DFT results

Compound; Space group; System; Functional; Remark; Result
lanthanum oxyselenide (La2O2Se); No. 139; +1% biaxial strain in the (001) plane, other dimensions held; DFT-HSE06; -; computed direct gap E_g,dir 3.582 eV
HgPb3STe3; No. 160; -; rev-vdW-DF2; without LO-TO splitting; highest Γ-point phonon frequency 180 1/cm
PtIrSi (platinum iridium silicide); No. 129; -; DFT-PBEsol; -; formation energy per atom -0.5 eV per atom
In5Cu; P-3m1; -; PET-MAD-S 1.6 (machine-learned potential); without LO-TO splitting; highest Γ-point phonon frequency 179 1/cm
MgSnSe2 (magnesium tin selenide); No. 166; -; PET-OMat-S (machine-learned potential); -; average volume per atom 25 A^3/atom
Hf2Nb5 intermetallic; No. 166; -; DFT-r2SCAN; -; average volume per atom 19 A^3/atom
Cs5AgBr4 (cesium silver bromide); No. 139; -; DFT-PBEsol; -; θ_D from the mean sound velocity 105.8 K
Ta2Al3 intermetallic; No. 12; -; DFT-HSE06; -; electronic DOS in a window of about ±0.2 eV centered on the Fermi energy 0.294 states/eV per atom